Computed values

At the LAK on r2SCAN geometries level, a Ga atom (bonded to 4 O at 1.84 to 1.90 Å) (the higher in coupling of 2 such) in amorphous InGaZnO4 (defect-free, quenched sample 3) (remark: such values missed their lab check; a learned potential made the glass) shows a C_Q(⁷¹Ga) of 14.9 MHz.